DFT results

With r2SCAN+U, we obtain for Ba2CoGe2O7 in P-421m a bulk modulus of 83 GPa.

Calculations on C8H12Br4 in P21/c with r2SCAN+rVV10 yield a bulk modulus of 13 GPa.

Calculations on triclinic MnV5(PO4)6 in P1, #1 with r2SCAN+U yield a bulk modulus of 130 GPa.

Calculations on tetragonal ZrIr2Cu in P4/mmm, #123 with r2SCAN yield a bulk modulus of 235 GPa.

With r2SCAN+rVV10, we obtain for orthorhombic Cs2Ce2S5 in Cmce, #64 a bulk modulus of 44 GPa.

Calculations on monoclinic Ca2AgBiSe4 in P2/m, #10 with r2SCAN+rVV10 yield a bulk modulus of 59 GPa.

With r2SCAN, we obtain for MnScSe3 in R-3 a bulk modulus of 66 GPa.

With r2SCAN, we obtain for monoclinic Y2MgPtO6 in P2_1/c, #14 a bulk modulus of 180 GPa.